DFT results

FrH [Fm-3m, No. 225]; r2SCAN with independent particles and HSE06's gap, at long wavelengths; static birefringence Δn (IPA) 0.000; index of refraction n(λ → ∞) at the independent-particle level 1.77
Al2AuMgLiO5 [P21/m, No. 11]; r2SCAN with independent particles and HSE06's gap, at long wavelengths; static birefringence Δn (IPA) 0.263; index of refraction n(λ → ∞) at the independent-particle level 2.17
K3BaPr4CuSeS8 [Pmm2]; r2SCAN+rVV10 with independent particles and HSE06's gap, at long wavelengths; static birefringence Δn (IPA) 0.160; index of refraction n(λ → ∞) at the independent-particle level 2.21
delafossite FeCuO2 [R-3m, No. 166]; r2SCAN+U with independent particles and r2SCAN+U's gap, at long wavelengths; static birefringence Δn (IPA) 0.132; index of refraction n(λ → ∞) at the independent-particle level 2.83
La2Pb4O7 [P-1, No. 2]; r2SCAN with independent particles and HSE06's gap, at long wavelengths; static birefringence Δn (IPA) 0.052; index of refraction n(λ → ∞) at the independent-particle level 2.17
TiNb3O6 [P6322]; r2SCAN+U with independent particles and r2SCAN+U's gap, at long wavelengths; static birefringence Δn (IPA) 1.019; index of refraction n(λ → ∞) at the independent-particle level 3.32
In7TlS8 [R3m, No. 160]; r2SCAN+rVV10 with independent particles and HSE06's gap, at long wavelengths; static birefringence Δn (IPA) 0.186; index of refraction n(λ → ∞) at the independent-particle level 2.62
Li24B3As3P8O32 [P321, No. 150]; r2SCAN with independent particles and HSE06's gap, at long wavelengths; static birefringence Δn (IPA) 0.478; index of refraction n(λ → ∞) at the independent-particle level 1.96